1. Ta in Im-3m, kink in the step along [1-11] on the (110) surface, unreconstructed, from the vicinal (13 11 -4) surface with kinks 9.5 Å apart and terraces 9.6 Å wide: PBEsol relaxation-induced lowering of the kink energy ε_k 190 meV, number of missing neighbors within 3.41 Å per kink, in excess of those of the straight step 1.33